First-principles data

Compound, Case, Method, Remark, "Transition-state level, with the zero of energy at the separated reactants [eV]", ΔE‡ (from the adsorbed state) [eV], "ΔETS = ETS(with inhibitor) − ETS(without inhibitor), best site on each surface [eV]"
a-SiO₂ with a surface OH coverage of 4.1 per nm², "reaction O-H* + HfCp(NMe2)3 → O-Hf(C5H5)(NMe2)2* + HNMe2 (HfCp(NMe2)3 = (cyclopentadienyl)tris(dimethylamido)hafnium) at a full inhibitor layer of butanoic acid (bound by nPrCOOH + OH* → C4H7O2* + H2O; 3.4 per nm²), 1.45 nm² supercell", ωB97M-V//r2SCAN+rVV10, "not checked against measurements; from a constrained structure, not a true saddle; one patch of a glass that a learned potential made; the slab has a lower form", -0.19, 0.78, 1.52